compound & system & functional & shortest nonbonded distance from adsorbate F to surface H [Å] \\
\hline
octafluorocyclobutane adsorbed on Si(111), with one H on each top Si atom & coverage 0.87 per nm², intact & r²SCAN+rVV10 & 2.68 \\